Formula & Space group & Case & Functional & Defect formation energy [eV] \\
\hline
ZrHfCa$_2$Sb$_4$ & P2/m & neutral Hf on the Ca site (site 1 of 2), 32-atom cell, from the pure elements & PET-OMat-S (machine-learned potential) & 1.5 \\
CaMnRhP2 & I-4m2 & neutral Mn-on-P antisite, 25-atom cell, from the pure elements & r²SCAN & 0.9 \\